| compound | symmetry | system | functional | result |
|---|---|---|---|---|
| Re1 S4 Zr1 | P-6m2 | +1% biaxial strain in the (0001) plane, other dimensions held | PBE+D3(BJ) | mean distance to the nearest neighbour 2.484 Å; shortest distance from Zr to its first shell of neighbours 2.544 Å; longest distance from Zr to its first shell of neighbours 2.544 Å |
| zincite (zinc oxide) | - | +3.6% shear strain between [0001] and [11-20] | DFT (PBE) | mean distance to the nearest neighbour 2.002 Å; shortest distance from O to its first shell of neighbours 2.002 Å; longest distance from O to its first shell of neighbours 2.012 Å |
| N2 Pd1 Ti1 | P6_3/mmc | on the lattice of CuTiN2 | DFT (PBEsol) | mean distance to the nearest neighbour 2.079 Å; mean distance from the Pd site to its 6 nearest neighbours 2.185 Å |
| Ge1 Pd1 Ti1 | P-62m | -3% uniaxial strain along [11-20], other dimensions held | DFT (PBEsol) | mean distance to the nearest neighbour 2.506 Å; shortest distance from Pd to its first shell of neighbours 2.422 Å; longest distance from Pd to its first shell of neighbours 2.489 Å |
| Fe2 Mn1 Pd4 Pt5 | Pmm2 | +2% uniaxial strain along [010], other dimensions held | DFT (PBEsol) | mean distance to the nearest neighbour 2.709 Å; shortest distance from Pd to its first shell of neighbours 2.697 Å; longest distance from Pd to its first shell of neighbours 2.771 Å |
| cadmium orthosilicate | I4/mmm | on the lattice of Mg2SiO4 | DFT (PBE) | mean distance to the nearest neighbour 1.821 Å; mean distance from the Cd site to its first shell of neighbours 2.050 Å |
| Mo3 Re1 S8 | Pmm2 | -4.5% biaxial strain in the (010) plane, other dimensions held | PBE+D3(BJ) | mean distance to the nearest neighbour 2.373 Å; shortest distance from Mo to its first shell of neighbours 2.370 Å; longest distance from Mo to its first shell of neighbours 2.401 Å |
| ordered Ba0.5Sr0.5Hf0.5Ti0.5O3 | F-43m | on the lattice of BaSrHfZrO6 | DFT (PBE) | mean distance to the nearest neighbour 2.238 Å; mean distance from the Ti site to its 6 nearest neighbours 2.045 Å |